First-principles data

Crystal & Symmetry & System & Theory & Remark & Result \\
\hline
second transition state of F⁻ attack on the SiO2 model cluster Si(OH)F2-OSiH3 in aqueous solution (Si–O cleavage pathway) & - & 3 further explicit waters, etchant at 1 mol/L, associative path; at this point: Si-O forms & ωB97M-V/SMD//B3LYP-D4 & - & Wiberg bond index (WBI) for the Si-O bond to the departing group 0.64; IAO net charge q(Si) of the central atom 1.98 e; q_IAO(leaving O) -1.03 e; Si-O Wiberg bond order (forming bond) 0.09 \\
SiH2N(C(CH3)(NCH(CH3)2))(CH(CH3)2) adsorbed on Ni-terminated δ-Ni2Si(100) (axes b < a < c) & - & - & rev-vdW-DF2 & - & sum of net atomic Bader charges over the adsorbate 0.25 e; adsorption-induced work function change at a coverage of one adsorbate per 1.57 nm² -1.12 eV; highest harmonic vibrational frequency of the adsorbate 3101 cm-1 \\
gas-phase ion-pair formation e⁻ + AlMe(nBu) → Al(nBu)⁺ + CH3⁻ + e⁻ & - & - & ωB97M-V//ωB97X-D3(BJ) & not checked against measurements & 0 K thermochemical limit for the reaction 8.93 eV \\
Ge(100)-(2×1), with one OH and one H on each dimer, and every OH on the same side of the row & - & band of the O-H stretch of OH bonded to Ge (2 modes per cell) at the reacting site before the step O-H* + Hf(NMe2)4 → O-Hf(NMe2)3* + HNMe2, 1.3 nm² cell & rev-vdW-DF2 & not checked against measurements & infrared intensity I⊥ (per cell, field perpendicular to the surface plane) 31 km/mol \\
dissociative electron ionisation of an isolated GeH2(CO) molecule giving neutral GeH(CO), H⁺ and 2 outgoing electrons & - & - & B2GP-PLYP-D3(BJ)//ωB97X-D3(BJ) & not checked against measurements & 0 K thermochemical limit for the reaction 16.25 eV \\
freestanding HfO2 membrane with (001) faces and 6 cation layers, derived from the polar oIII polymorph (Pca2_1) & - & polar axis: c, cell area: 26 Å², positive face: N replaces O, negative face: H⁺ added, 1 of each per cell & PBEsol on r²SCAN+rVV10 geometries & not checked against measurements; rough, as the bare film leaves this phase & reaction energy ΔEr of the bare film with NH3, releasing H2O, per pair of charges placed on the faces (negative if exothermic) 2.703 eV \\
α-cristobalite SiO2(101) with 4.9 single silanols per nm² & - & reaction O-WCl4* + AlHMe2 → O-WHCl3* + AlMe2Cl (ligand swap with a co-reactant; following O-H* + WCl5 → O-WCl4* + HCl; the grafted W is bonded to one O and one OH of the surface), 1.63 nm² cell & r²SCAN+rVV10 & - & ZPE(TS) − ZPE(adsorbed state) 0.00 eV; zero-point vibrational energy (ZPVE) correction to the TS energy, relative to the separated reactants 0.08 eV; ΔE_ZPE of adsorption, prior to reaction 0.08 eV; ZPE(separated products) − ZPE(separated reactants) 0.02 eV \\
β-Si3N4(0001) with 6.0 OH/nm² and 6.0 NH/nm² & - & Mo(CO)6 adsorbed, 1.50 nm² supercell & HSE06-D3(BJ)//r²SCAN+rVV10 & not checked against measurements; the slab has a lower form & adsorption energy for molecular (undissociated) adsorption, negative if favorable -0.66 eV \\
GaHfPd & P-62c, no. 190 & r2SCAN-relaxed structure & r²SCAN + Boltzmann transport with a constant mean free path & this method missed its lab check; so anisotropic that a polycrystal's value can lie far from the mean & apparent carrier conc. n_Hall at 295 K (from magnitude of avg. RH) 0.649 ×10²² cm⁻³ \\
otherwise clean GaN(11-20) & - & reaction H2O(g) + H* → OH* + H2(g) (exchange with a surface group; the molecule's H atom bonds to the surface group's H atom, and the rest of the molecule stays on the surface) at a surface Ga atom, 1.14 nm² supercell & r²SCAN+rVV10 & its k-points omit Γ, so the gap may be too wide & E_LUMO of the reacted slab vs. vacuum (any gas-phase product removed) -3.37 eV \\
4H-SiC & P63mc & interstitial H next to interstitial H, 4H polytype, charge -1, spin 1/2, about C1 symmetry, nucleus: H with 3 Si at 1.90 to 1.97 Å and 3 C at 2.00 to 2.12 Å, part of the defect and with the most spin & PBEsol on HSE06 geometries & this charge is never the stable one & A_iso(¹H) 802 MHz; ¹H anisotropic hyperfine constant b (A∥ = a + 2b) -0.58 MHz; local spin population from Voronoi analysis 0.383 electrons \\
Al3Sc & Pm-3m, no. 221 & vacancy-mediated migration of Ga, Al-site substitutional–vacancy pair, vacancy also on the Al site & DFT-r2SCAN & this method missed its lab check & activation energy of diffusion at a fixed vacancy concentration 1.03 eV \\
clean (110) surface of tungsten & - & reaction Hf(OtBu)4 → C16H35HfO4* + H* (by C-H scission; Hf(OtBu)4 = tetrakis(tert-butoxo)hafnium) at a full inhibitor layer of 3-hexyne (bound by hexyne → C6H9* + ½ H2; 3.4 per nm²), less one molecule per cell,, 1.48 nm² supercell & r²SCAN+rVV10 & an unconfirmed saddle & transition-state Bader charge of the reacting W atom 0.19 e; transition-state Bader charge of the reacting C atom -0.30 e; transition-state Bader charge of the reacting H atom -0.11 e \\
reaction Ta((CH3)3CNH)(NH)* + H* → Ta(NH)* + (CH3)3CNH2* on N-terminated ε-TaN(10-11) & - & - & harmonic transition-state theory on RPBE//rev-vdW-DF2 & the saddle is only one stage's, and another may be higher; DFT didn't follow the whole path & 200 °C forward rate constant per site at unit coverages, log10(k/s⁻¹) -12.2; 300 °C forward rate constant per site at unit coverages, log10(k/s⁻¹) -7.6; 400 °C forward rate constant per site at unit coverages, log10(k/s⁻¹) -4.4; base-10 logarithm of the per-site reverse rate constant in s⁻¹ at 300 °C and unit coverages 1.6 \\
Si-site Ta at the Σ11 symmetric tilt grain boundary with (113) boundary plane and [1-10] tilt axis in fluorite CoSi2 & - & 0.94 nm² per solute atom & RPBE & not checked against measurements & solute binding energy at the most stable site relative to a substitutional site in bulk CoSi2, negative if bound -0.49 eV \\
Te-substituted Pca2₁ Hf0.5Zr0.5O2, 6.25% of cation sites & - & zero stress, single Hf15Zr15Te2O64 SQS, single domain, axis 1 ∥ long axis, axis 3 ∥ P (fluorite reference) & DFT-r2SCAN & not checked against measurements & elastic constant C44 90 GPa; elastic constant C55 88 GPa; elastic constant C66 119 GPa \\
single ruthenium adatom on Cu(100) whose surface layer is a quarter Mn & - & - & RPBE & the same calculation in r2SCAN+rVV10 missed its lab check on metal adatoms; functionals disagree on its spin; the added element's arrangement is assumed & atomic adsorption energy with respect to the isolated atom (negative means binding) -3.719 eV \\
amorphous InGaZnO_x (In/Ga/Zn molar ratio 1/1/4) & - & O atom (bonded to 1 In, 1 Ga and 1 Zn; 3.34 Å from the defect) at an O vacancy holding one H (charge -1; as H on metal; the missing O was bonded to 1 In and 2 Zn; nearest metals Zn at 1.9 Å, Zn at 1.9 Å, In at 2.5 Å, Zn at 3.0 Å and Ga at 3.1 Å) & DFT-r2SCAN & such values missed their lab check; a learned potential made the glass; metals trap two of the electrons, and in HSE06 such forms are almost never as stable as charge +1; includes a lasting rearrangement of the glass & C_Q (e²qQ/h) of ¹⁷O 4.51 MHz; electric-field-gradient (EFG) asymmetry η 0.31 \\
amorphous InGaZnO_x (In/Ga/Zn molar ratio 2/2/1) & - & O atom (bonded to 1 In and 2 Ga at 1.87 to 2.33 Å), pristine structure from quench run 3 & LAK on r²SCAN geometries & such values missed their lab check; a learned potential made the glass & C_Q (e²qQ/h) of ¹⁷O 3.56 MHz \\
wurtzite AlN & - & Ni at an interstitial site, neutral defects, 1 × 10²⁰ cm⁻³, directionally averaged & r²SCAN + T-matrix and Boltzmann transport & this method missed its lab check & lattice thermal conductivity suppression (1 − κL/κL,0) at 300 K 56 %; defect-induced thermal resistivity at 300 K 3.7 m K/kW \\
α-Al2O3 & - & Al-site Ga, charge +1, spin 1/2, about C1 symmetry, nucleus: Al with 6 O at 1.84 to 1.96 Å, 1.93 Å from the atom with the most spin & r²SCAN on HSE06 geometries & the isotropic part lacks core polarization & ²⁷Al Fermi contact coupling A_iso -12.4 MHz; ²⁷Al dipolar hyperfine coupling b (A∥ = a_iso + 2b) 0.61 MHz \\
gaseous SiMe3(NHMe) & - & - & PBE0-D3(BJ) & - & Si-C bond length (central atom to ligand) 1.878 Å; Si-N bond length (central atom to ligand) 1.729 Å; IAO net atomic charge on the central silicon atom 1.30 e; Bader partial charge on the Si centre 2.94 e \\
SnO2 (P42/mnm) with Nb on 4.17% of the Sn sites (1.1×10²¹ cm⁻³) & - & periodic array of neutral dopants, at the undoped r2SCAN lattice, no spin-orbit coupling & DFT-r2SCAN & not checked against measurements; one dopant per cell can't show mixed charge states; dopant states pin the Fermi level, so the carrier count is an estimate & number of free electrons per dopant atom 0.29 \\
ZrO2:Mg (Pca2₁, 3.12% cation-site substitution, 1.56% of O sites vacant for charge balance) & - & (111) film, 0% biaxial strain, Zr31MgO63 SQS cell, single domain, axis 1 = long axis, axis 3 ∥ P (fluorite reference) & DFT-r2SCAN & not checked against measurements & piezoelectric coefficient e33 -1.34 C/m²; piezoelectric coefficient e31 -1.83 C/m²; piezoelectric coefficient e32 -1.84 C/m²; piezoelectric coefficient e15 -0.30 C/m²; piezoelectric coefficient e24 0.70 C/m² \\
reaction Ir(CO)* → Ir* + CO* on Ir(111) precovered with 5.8 CO per nm² & - & surface cell area 1.03 nm² & optB88-vdW//rev-vdW-DF2 & the same calculation in rev-vdW-DF2 missed its lab check on clean surfaces' barriers & activation energy (Ea) relative to the adsorbed reactant state 0.87 eV; ΔETS relative to the clean surface (gas-phase reference for both) 0.54 eV \\
gaseous RhCp & - & name: (cyclopentadienyl)rhodium & ωB97M-V//ωB97X-D3(BJ) & - & weight of Rh-centered 5s orbitals in the relaxed anion's excess-electron orbital 84 %; contribution from outside the free atoms' occupied shells to the extra electron's orbital in the optimised anion 12 %; r.m.s. radius of the attached electron's orbital in the geometry-optimised anion 2.5 Å \\
wurtzite AlN with Zn on 12.5% of the cation sites and Sn on 12.5% of the cation sites & - & stress-free, one quasi-random Al36Zn6Sn6N48 cell & r²SCAN+rVV10 & - & mean Z*⊥(Al), perpendicular to c 2.58 e; mean Born dynamical charge of Al along [0001] or [001] (c axis) 2.71 e; mean Z*⊥(Sn), perpendicular to c 3.22 e; mean Born dynamical charge of Sn along [0001] or [001] (c axis) 3.49 e; mean Z*⊥(Zn), perpendicular to c 1.82 e; mean Born dynamical charge of Zn along [0001] or [001] (c axis) 1.97 e \\
silicon (amorphous, hydrogenated, 10 at.% H, cell formula H12Si108) & - & reaction Si-H + H2O → Si-OH + H2 of one molecule with one Si-H bond, at one 1.5 Å bond picked for a low transition state, with the attacked Si bonded to H at 1.50, Si at 2.30, Si at 2.32 and Si at 2.32 Å, and the leaving H to 1 Si & r²SCAN+rVV10 & this method missed its lab check on reaction energies; a learned potential made the glass; some cells of the glass have a lower form & reaction free energy (25 °C, 1 bar of each gas, by-product in the gas phase) -0.81 eV; reaction free energy (400 °C, 1 bar of each gas, by-product in the gas phase) -0.73 eV; reaction free energy (900 °C, 1 bar of each gas, by-product in the gas phase) -0.67 eV \\
a-Ta2O5 (4.7 OH/nm²) & - & reaction O-H* + Hf(NMe2)4 → O-Hf(NMe2)3* + HNMe2 (Hf(NMe2)4 = tetrakis(dimethylamido)hafnium) at a full inhibitor layer of acetylacetone (enol) (bound by Hacac + OH* → C5H7O2* + H2O; 3.1 per nm²), 1.27 nm² supercell, gas pressure 10 Pa & transition-state theory on optB88-vdW//r²SCAN+rVV10 & not checked against measurements; from a constrained structure, not a true saddle; one patch of a glass that a learned potential made; the slab has a lower form; with estimated vibrations & Ea(from adsorbed state, 250 °C) in the Arrhenius rate law 0.64 eV; log10 k_fwd (k_fwd in s⁻¹, adsorbed reactant) at 250 °C 2.3; lg(k_rev/s⁻¹), T = 250 °C 5.0; log10 of the fraction of impinging molecules that react at 250 °C -7.1 \\
ligand-exchange intermediate for YCl3(g) + AlH3(g) → YHCl2(g) + AlH2Cl(g) & - & singlet, both breaking and forming bonds present & ωB97X-D3(BJ) & - & scissile Y–Cl bond distance 2.58 Å; Y–Cl Mayer BO (bond cleaved in the reaction) 0.59; scissile Al–H bond distance 1.69 Å; Al–H Mayer BO (bond cleaved in the reaction) 0.51; yttrium–hydrogen distance for the bond that the reaction forms 2.12 Å; MBO(Y–H) for the bond formed during the reaction 0.43 \\
MoN & Pnma, no. 62 & vacancy-mediated migration of Ru, Mo-site substitution plus Mo vacancy, b < c < a cell convention & optB86b-vdW on r²SCAN geometries & the same calculation in r2SCAN missed its lab check; the perfect host can distort, which makes this less sure; a lower path may be missing & activation energy of diffusion at a fixed vacancy concentration 2.72 eV \\
B4 OZn & - & Ag at an interstitial site & DFT-r2SCAN & - & Bader charge of the Ag atom in charge state +1 0.50 e \\